First-principles data

## BiSbTe3, neutral Te-on-Bi antisite in a sheet, 20-atom cell
GGA-PBE results
theoretical highest occupied to lowest unoccupied eigenvalue gap: 0.000 eV

## As1 Ga2 N1 (space group P3m1), Ge_As (site 1 of 2), 25% Ge substitution
PBEsol+D3(BJ) results
theoretical highest occupied to lowest unoccupied eigenvalue gap: 0.000 eV

## Cu1 O6 Pb2 Te1 (space group I4/m)
GGA-PBEsol results
theoretical highest occupied to lowest unoccupied eigenvalue gap: 0.289 eV

## In2GaAs3 (space group P3m1)
GGA-PBE results
theoretical highest occupied to lowest unoccupied eigenvalue gap: 0.000 eV

## Bi2 Sb2 Se3 Te3 (space group P-1), I_Se (3-fold site), 1 out of 9
DFT-LDA results
theoretical highest occupied to lowest unoccupied eigenvalue gap: 0.000 eV

## I1 Mg1 Sc1 Se2 (space group I-4m2), Ti_Sc, 1 out of 5
HSEsol results
theoretical highest occupied to lowest unoccupied eigenvalue gap: 2.037 eV
total spin moment per cell: 1 μB
maximum site-projected spin moment: 0.900 μB

## Ga4Se3S (space group P3m1), neutral Se vacancy (site 2 of 3), under +2% of biaxial strain in the (0001) plane, 32-atom cell
RPBE+D3 results
theoretical highest occupied to lowest unoccupied eigenvalue gap: 0.312 eV

## Cd3 Hg3 Se5 Te1 (space group P3m1), In_Hg (site 1 of 3), 16.7% In substitution
DFT-LDA results
theoretical highest occupied to lowest unoccupied eigenvalue gap: 0.000 eV